{"formula": "the reaction Ru(acac)2(CO)2* → Ru(acac)(CO)2* + acac* on Ru(0001) precovered with 13.2 Al per nm²", "case": "1.59 nm² cell, acac: acetylacetonate", "xc": "optB88-vdW//rev-vdW-DF2", "remark": "the same calculation in rev-vdW-DF2 missed its lab check on clean surfaces' barriers; the surface itself rearranges; the search may have missed a lower arrangement of the layer; it binds differently on the clean surface; the clean surface's value is doubtful", "ETS(covered) − ETS(clean), both relative to the gas phase [eV]": -0.68}
{"formula": "reaction Rh(EtCp)(chd)* → Rh(cyclo[C(CHCH3)CHCHCHCH])(chd)* + H* on Rh(111) precovered with 7.6 O per nm²", "case": "1.57 nm² cell, chd: 1,3-cyclohexadiene", "xc": "optB88-vdW//rev-vdW-DF2", "remark": "the same calculation in rev-vdW-DF2 missed its lab check on clean surfaces' barriers; the layer has a lower arrangement that the search missed; the barrier may be too high, as the path starts above the reactants' lowest state; counts from the reactant's rearranged layer; the top may be too high, as its layer is in a higher form than the reactant's; the search may have missed a lower arrangement of the layer; it binds differently on the clean surface", "ETS(covered) − ETS(clean), both relative to the gas phase [eV]": 0.54}